First-principles data

crystal  space group  experiment  method  result
LiGaSe₂  R3m, rhombohedral  LiGaSe2 (Pna21): band gap = 3.34 eV (single crystal, 298 K)  hybrid DFT (HSE06)  theoretical band gap 0.8 eV
EuPtAl₂Ga  Fmm2, orthorhombic  -  MACE-MPA-0 (machine-learned potential)  volume 20 Å³ per atom